First-principles data

1. rock-salt MgSe (Fm-3m), +3% uniaxial strain along [110]: RPBE+D3+SOC electron effective mass 0.30 m₀